DFT results

Within r²SCAN, Ba2 O6 Sn1 Zr1 (P4/mmm) is found to have a formation energy from the elements of -3.09 eV/atom.
Within GGA-PBE, Hf3 N6 Nb2 W1 (Cmmm) is found to have a calculated band gap of 0.00 eV.
Cd1 Mg1 O4 Zn2 (Ima2) was studied in GGA-PBEsol, where its formation energy from the elements equals -1.63 eV/atom.
Ag3 Cu3 Sn2 (Pmm2) was studied in MACE-MPA-0 (machine-learned potential) (remark: without LO-TO splitting), where its highest Γ-point phonon frequency equals 165 1/cm.
La2 Mo1 O6 Zn1 (R-3) was studied in GGA-PBE, where its magnetic moment equals 0.20 μB per atom.
gold (Fm-3m) was studied in GGA-PBE, where its stiffness matrix element C44 equals 26.24 GPa, its Voigt-Reuss-Hill Poisson ratio ν_VRH equals 0.437, its speed of sound (longitudinal, polycrystalline) equals 3.003 km s⁻¹, its aggregate shear-wave velocity VS equals 1.004 km s⁻¹ and its elastic Debye temperature θD equals 129.9 K. Experiment gives Au (Fm-3m) a C44 of 42 GPa (fcc), a Poisson's ratio of 0.43, a longitudinal speed of sound of 3240 m/s (293 K, hard-drawn), a transverse speed of sound of 1200 m/s, or 1.2 km/s (293 K, hard-drawn) and a Debye temperature of 170 K (3-layer polytype, calorimetric, Debye curve fitted where Cm = half of 3R).
Ba3Mg2Bi3 (P-4m2) (at 1.5 GPa) was studied in GGA-PBE, where its calculated band gap equals 0.00 eV.
ordered Mg₀.₅Zn₀.₅O (P3m1) (+3% shear deformation between [1-100] and [11-20]) was studied in HSE06@PBE, where its calculated band gap equals 3.41 eV. Experiment gives Mg0.5Zn0.5O (alloy) a band gap of 4.5 eV (film).
A nanosheet of ordered GeSe₀.₂₅S₁.₇₅ (keeping the Sn₄SeS₇ lattice) was studied in GGA-PBEsol, where its calculated band gap equals 0.69 eV.
Within LDA, C6 Ga1 (P6/mmm) is found to have a density of states within about 0.2 eV of the Fermi energy of 0.281 states/eV per atom.
Within GGA-PBEsol, HgZnS2 (P3m1) (-0.5% biaxial strain in the (10-10) plane) is found to have an average volume per atom of 22.1 Å3/atom.
Hg1 Pb1 S1 Se1 (P3m1) was studied in AM05, where its conduction-band effective mass equals 0.10 m_e.